compound	space group	system	theory	result
TaGaS2Se2	P2/m, no. 10	-	PBE+D3(BJ)	formation enthalpy -0.7 eV per atom
Ta2YLaO8	P2, no. 3	(010) in-plane biaxial strain of +2%	PBE0@PBE	calculated minimum direct band gap 6.811 eV